First-principles data

At the r2SCAN+rVV10 level, the (103) face of SnPt₂Sc₂Te [P-4m2, #115] (remark: may be polar) shows a surface energy per unit area of 1.52 J m-2.
At the r2SCAN+D4 level, the (010) face of HgBiO₂Cl [C2/c, #15] shows a surface energy per unit area of 0.20 J m-2.
At the r²SCAN level, the (100) face of AlGaAu [F-43m, #216] shows a surface energy per unit area of 1.23 J m-2.
At the r²SCAN level, the (11-1) face of Zr₁₆Pb₁₅TeO₄₈ [Cm, #8] shows a surface energy per unit area of 1.05 J m-2.